First-principles data

With DFT-r2SCAN, we obtain for Ti2TaSn in Fm-3m a surface energy weighted by Wulff facet area fractions of 1.88 J m⁻², a Wulff shape flatness of 1, an elongation of the equilibrium crystal habit of 1, a Wulff shape sphericity Ψ of 0.96 and a formation energy of a 5 nm nanoparticle of 0.047 eV/atom.
With DFT-r2SCAN, we obtain for Co4Ga3Ge in Im-3m a surface energy weighted by Wulff facet area fractions of 1.353 J m⁻², a Wulff shape flatness of 1, an elongation of the equilibrium crystal habit of 1 and a formation energy of a 5 nm nanoparticle of 0.008 eV/atom.